DFT results

SCAN gives Ge substituting for As in B3As2Sb in I-4m2 (1 in 10) (remark: doubtful: it includes the strain energy of another functional's geometry) a substitution energy of 0.95 eV.
r2SCAN gives P at the Se position (site 1 of 3) in ordered Sc₂S₀.₅Se₂.₅ in C2/m, #12 (1 in every 15 substituted) a density of states N(E) averaged over approximately EF ± 0.4 eV of 0.181 states/eV per atom.
r2SCAN gives a neutral Bi-on-Te antisite (site 1 of 2) in Y₆Ge₂BiTe₃ in C2/m, #12 (36 atoms/cell) an average outward breathing displacement of the defect's nearest neighbours of -0.022 Å and a maximum host-atom displacement Δr_max of 0.029 Å.
rVV10 gives a free-standing 2D crystal of SnCu₂Br₆ in R3̄, #148 (3 monolayers) a cleavage energy of 0.32 J m-2.